amorphous InGaZnO4, O atom (bonded to 1 In, 1 Ga and 1 Zn; 2.87 Å from the defect) at an O vacancy (charge +2; the missing O was bonded to 3 In and 1 Ga; nearest metals In at 2.2 Å, Ga at 2.4 Å, In at 2.4 Å, In at 2.6 Å and Ga at 3.4 Å) | DFT-r2SCAN (remark: not checked against measurements; a learned potential made the glass; without the cell's charged background, about 0.2 eV higher per unit of positive charge; with the core hole its sign may differ) | initial-state O 1s binding-energy shift (relative to its element's mean in the defect-free film): -0.06 eV | initial-state O 1s binding-energy shift (relative to the same atom without the defect): 0.27 eV